Calculated properties

Within r2SCAN, tetragonal Sn₃HfO₈ (P4̄m2) (-1% strain applied along the [001] axis) (remark: without LO-TO splitting) is found to have a top zone-centre optical mode of 756 cm^-1.
Within PBEsol, monoclinic CuBaSi₂P₃ (P2₁/m) is found to have a Debye temperature (elastic) of 318.2 K.
Within PET-OMat-S (machine-learned potential), cubic InMo₃ (Pm3̄n) is found to have a wavenumber of the lowest-lying optical phonon at the Brillouin zone centre (negative if imaginary) of 90.90 cm^-1.
tetragonal Ti₄GeSi₇ (P4mm) was studied in HSE12s+SOC, where its theoretical electronic band gap equals 0.0 eV.
Within optB88-vdW, tetragonal W₂VZr (P4/mmm) is found to have a near-Fermi-level density of states (DOS, window half-width ≈ 0.2 eV) of 1.192 states/eV per atom and a ⟨vF⟩ of 4.119 10⁵ m/s.
triclinic copper metavanadate (CuV₂O₆) (P1̄) (-1% strain applied along the [001] axis) was studied in PBEsol, where its volume per atom equals 13 A^3/atom.
hexagonal RbCsS (P6₃/mmc) was studied in HSE06, where its theoretical min. direct gap equals 3.487 eV.
galena (lead(II) sulfide) was studied in LDA (remark: doubtful: the gap is so narrow that the bands may be crossed or inverted), where its theoretical min. direct gap equals 0.033 eV. In the lab, PbS (Fm-3m) shows a smallest direct gap of 0.41 eV (rocksalt, 300 K).
Within PBEsol on HSE06 bands+SOC, trigonal yttrium oxyselenide (Y₂O₂Se) (P3̄m1) is found to have a hole mobility in the ab plane at 300 K of 44.31 cm2/V·s, a hole drift mobility μp (∥ c, T = 300 K) of 6.413 cm2/V·s, an average hole mobility in the strained plane at 300 K of 44.31 cm2/V·s and a hole mobility perpendicular to the strained plane at 300 K of 6.413 cm2/V·s.
Ba4CaTe5 (I4/mmm) was studied in PBEsol, where its ΔHf equals -1.7 eV per atom.
trigonal ZnHg₂Be₃S₆ (P3m1) (-1.2% biaxial strain parallel to (0001)) was studied in HSE06, where its theoretical min. direct gap equals 0.953 eV.
monoclinic Ga₂Sc₃N₅ (C2/m) was studied in GW (G₀W₀@r2SCAN), where its theoretical electronic band gap equals 2.2 eV.